vanadium aluminium carbide MAX phase, -2% uniaxial deformation along [11-20]; PET-MAD-S 1.6 (machine-learned potential); lowest ω_opt(Γ) (< 0 if imaginary): 106.0 cm-1